Simulation summary

With GGA-PBEsol, we obtain for Mo self-diffusion (bulk) (remark: the same calculation in r2SCAN missed its lab check) a migration barrier of the Mo vacancy of 1.24 eV and a migration barrier of the Mo self-interstitial of 0.05 eV.
With GGA-PBEsol, we obtain for Mo self-diffusion along the coincidence interface of Mo(110) with Si-terminated 3C-SiC(111) (6:5 coincidence cell, rotation angle 19.5°, SiC strained by 2.3% and 0.2%) (remark: the same calculation in r2SCAN missed its lab check; an idealized interface) a Mo vacancy migration energy along [-111] of 1.61 eV, a Mo vacancy migration energy along [1-12] of 2.06 eV, a Mo self-interstitial migration energy along [-111] of 0.40 eV and a Mo self-interstitial migration energy along [1-12] of 0.51 eV.